Simulation summary

With HSE06, we obtain for the N vacancy adjacent to a substitutional Al impurity at the Si site (V(N)–Al(Si)) in β-silicon nitride (charge +1, spin 1/2, on the N site with 3 Si at a mean 1.73 Å, about Cs symmetry, nucleus: N with 3 Si at 1.69 to 1.76 Å, 1.69 Å from the atom with the most spin, mean of 2 alike, the higher in isotropic coupling's size of 2 such) (remark: this charge is never the stable one) a ¹⁴N isotropic hyperfine coupling constant of 6.15 MHz, an axial part b of the ¹⁴N hyperfine interaction (A∥ = a_iso + 2b) of 1.68 MHz, a ¹⁴N NQCC of -2.24 MHz, an asymmetry parameter η of 0.23, a N↑ − N↓ in the atom's Voronoi cell of 0.031 electrons and a spin-up minus spin-down s occupation in the atom's PAW sphere of 0.002 electrons. With DD-PBE0 on HSE06 geometries, we obtain for B on Ga's site next to a vacancy of Ga in wurtzite GaN (P63mc) (charge 0, spin 3/2, about C1 symmetry, nucleus: N with 3 Ga at 1.92 to 1.93 Å, 3.61 Å from the atom with the most spin) a ¹⁴N isotropic hyperfine coupling constant of 11.0 MHz, an axial part b of the ¹⁴N hyperfine interaction (A∥ = a_iso + 2b) of 11.8 MHz, a ¹⁴N NQCC of 3.63 MHz and a N↑ − N↓ in the atom's Voronoi cell of 0.772 electrons.